Computed values

VWRu2Ni4Si10 (space group C2)
functional: r²SCAN
mean interatomic distance between tungsten and its 10 nearest neighbouring atoms: 2.636 Å
mean interatomic distance between vanadium and its 10 nearest neighbouring atoms: 2.626 Å

niobium tungsten platinum silicide NbW2Pt2Si6 (space group Cm)
functional: r²SCAN
mean interatomic distance between tungsten and its 10 nearest neighbouring atoms: 2.692 Å